First-principles data

We ran DD-PBE0 + transition-state theory with r²SCAN prefactors on H_i in amorphous InGaZnO₄ (number of atoms: 168, sample index: 5) (remark: a learned potential made the glass; the activation energy is too high, to judge by measurements) and found that its activation energy of the defect diffusion coefficient, charge +1, 100–400 °C is 1.17 eV and its log10 D0 (cm²/s), q = +1, 100–400 °C is -2.0.